{"formula": "initially bare 4H-SiC(11-20), after adsorbing 14.9 HF per nm²", "case": "1.07 nm² cell", "xc": "r²SCAN+rVV10", "remark": "a rebuilt layer, which a real surface needn't reach; this method missed its lab check on level shifts", "VBM of the upper half of the slab vs. vacuum [eV]": -6.90, "local LUMO energy in the slab's upper half (vacuum level as zero) [eV]": -3.42}
{"formula": "hydroxylated α-Al2O3(1-102), with 4.1 terminal OH and 4.1 bridging OH per nm², after replacing 8.2 OH per nm² by F", "case": "1.22 nm² cell", "xc": "HSE06//r²SCAN+rVV10", "remark": "a rebuilt layer, which a real surface needn't reach; the starting surface has a lower form", "VBM of the upper half of the slab vs. vacuum [eV]": -8.55, "local LUMO energy in the slab's upper half (vacuum level as zero) [eV]": -2.43}